Computed values

LDA against the same mixture gives LiAlS4 (space group P21/c) (compare: mixture) a formation energy with respect to competing phases (LDA) of 19 meV atom⁻¹.
LDA against the same mixture gives NaMg2PdPt2 (space group P4/mmm) (compare: mixture) a formation energy with respect to competing phases (LDA) of 65 meV atom⁻¹.
LDA against the same mixture gives ThC4 (space group C2/m) (compare: mixture) a formation energy with respect to competing phases (LDA) of 21 meV atom⁻¹.
LDA against the same mixture predicts that NdNiAs (space group P63/mmc) (compare: mixture) has a formation energy with respect to competing phases (LDA) of -64 meV atom⁻¹.
LDA against the same mixture gives PtO (space group P42/mmc) (compare: mixture) a formation energy with respect to competing phases (LDA) of 171 meV atom⁻¹.
LDA against the same mixture gives TaNbB4 (space group Pmmm) (compare: mixture) a formation energy with respect to competing phases (LDA) of 4 meV atom⁻¹.
LDA against the same mixture gives Ti4O5 (space group I4/m) (compare: mixture) a formation energy with respect to competing phases (LDA) of 13 meV atom⁻¹.
LDA against the same mixture predicts that SrIn3 (space group P63/mmc) (compare: mixture) has a formation energy with respect to competing phases (LDA) of 21 meV atom⁻¹.
LDA against the same mixture gives LuY2BeB5 (space group Amm2) (compare: mixture) a formation energy with respect to competing phases (LDA) of 76 meV atom⁻¹.
LDA against the same mixture gives LiCa2NpO6 (space group P21/c) (compare: mixture) a formation energy with respect to competing phases (LDA) of -19 meV atom⁻¹.